Calculated properties

At the rev-vdW-DF2 level, the band of the symmetric N-H stretch of NH2 bonded to Si (3 modes per cell) at the reacting site before the step N-H* + SiMe3(NMe2) → N-SiMe3* + HNMe2 on NH2/H-terminated Si(100)-(2×1) (one of each per dimer, all NH2 on the same side of the dimer row) (1.2 nm² cell) shows a harmonic wavenumber (intensity-weighted mean) of 3368 cm-1.
According to rev-vdW-DF2, the band of the Si-O stretch of OH bonded to Si (mixed with the bend of OH bonded to Si; motion of the slab's own bonds; 4 modes per cell) at the reacting site before the step O-H* + Ru(EtCp)(dmpd) → O-Ru(EtCp)* + Hdmpd (dmpd = 2,4-dimethylpentadienyl) on Q³ α-cristobalite SiO2(101) surface (4.9 SiOH nm⁻²) (1.6 nm² cell) (remark: such values missed their lab check in r2SCAN+rVV10) has a harmonic wavenumber (intensity-weighted mean) of 893 cm-1.
At the r²SCAN+rVV10 level, the band of the antisymmetric N-C stretch of CH3 bonded to N (mixed with the skeletal bend at Hf bonded to five N; rock of CH3 bonded to N; 2 modes per cell) at the reacting site after the step N-H* + Hf(NMe2)4 → N-Hf(NMe2)3* + HNMe2 on (0001) surface of β-Si3N4 bearing 6.0 NH2 and 6.0 NH per square nanometer (1.5 nm² cell) (remark: such values missed their lab check in r2SCAN+rVV10; the product may have lower forms) shows a harmonic wavenumber (intensity-weighted mean) of 1169 cm-1.
According to rev-vdW-DF2, the band of the bend of OH bonded to two Hf (the 2nd highest in wavenumber of 4 such; one mode per cell) at the reacting site after the step O-H* + SiMe3(NMe2) → O-SiMe3* + HNMe2 on hydroxylated (-111) face of monoclinic-phase HfO2 with singly coordinated OH at 2.3 nm⁻² and bridging OH at 2.3 nm⁻² (1.3 nm² cell) (remark: such values missed their lab check in r2SCAN+rVV10; the product may have lower forms) has a harmonic wavenumber of 862 cm-1.